{"formula": "tetragonal CaZrP", "sg": "P4/nmm", "case": "(100) slab, slab thickness = 10.2 Å", "xc": "rVV10", "remark": "doubtful: it includes the strain energy of another functional's geometry", "specific surface energy [J/m2]": 1.30}